Simulation summary

[r2SCAN+rVV10] Pnma GdScO3(001) on P4/nmm CaHBr(001): work of separation = 0.21 J/m², d_min (film–substrate) = 2.42 Å, interface dipole barrier = -0.29 eV
[r2SCAN+rVV10] Pd(001)/TiO₂(101) (rutile type): equilibrium interfacial distance d0 = 1.76 Å